LaVZn2 (space group P4/mmm), at the lattice parameters of LaMnZn2 | RPBE | average Fermi velocity 2.518 10⁵ m/s | degree of spin polarisation around EF 19.55 % | maximum atom-resolved spin moment 1.359 Bohr magnetons
MgAl (space group Fd-3m) | WC | average Fermi velocity 9.980 10⁵ m/s
CuCo2Ni (space group P3m1) | PBEsol | average Fermi velocity 3.651 10⁵ m/s | degree of spin polarisation around EF -56.55 % | maximum atom-resolved spin moment 1.707 Bohr magnetons
HfMoN2 (space group P-3m1) | PBEsol | average Fermi velocity 3.828 10⁵ m/s
zirconium diselenide (ZrSe2) (space group Fm-3m) | PBE | average Fermi velocity 3.547 10⁵ m/s
niobium phosphide (NbP) (space group P-6m2) | rSCAN | average Fermi velocity 3.547 10⁵ m/s
L12 LaPd3 (space group Pm-3m) | LDA | average Fermi velocity 7.461 10⁵ m/s
AgSn (space group R-3m) | LDA (remark: doubtful) | average Fermi velocity 12.81 10⁵ m/s